Calculated properties

| crystal | symmetry | theory | result | expt. |
|---|---|---|---|---|
| GdSbO₂Br₂ | P4mm | DFT-HSE06 | calculated least direct gap 3.19 eV; calculated band gap with spin-orbit coupling 2.39 eV | - |
| LaTiO3 | R-3c | DFT-HSE06 | calculated least direct gap 2.45 eV | LaTiO3 (orthorhombic perovskite, Pbnm, Pnma): band gap = 0.2 eV |
| GdSiBO5 | P31 | DFT-HSE06 | calculated least direct gap 7.16 eV | - |
| C15H12N6OPbS2 | P-1 | r²SCAN+rVV10 | calculated least direct gap 2.46 eV; calculated band gap with spin-orbit coupling 2.41 eV | - |
| Ca₂(C₂O₄)Cl₂·2H₂O | C2/m | DFT-HSE06 | calculated least direct gap 5.37 eV; calculated band gap with spin-orbit coupling 5.26 eV | - |
| RbCeSi₂O₆ | C2/c | DFT-HSE06 | calculated least direct gap 4.42 eV | - |
| SrCa₂BN₃ | P4/mmm | DFT-HSE06 | calculated least direct gap 0.92 eV; calculated band gap with spin-orbit coupling 0.88 eV | - |
| Cs4RbPu3O12 | I4/mmm | DFT-HSE06 | calculated least direct gap 2.20 eV | - |